First-principles data

scandium orthoniobate (space group P-4m2), at 6 GPa by DFT (PBEsol) (remark: without LO-TO splitting) => highest zone-center phonon frequency 681 cm-1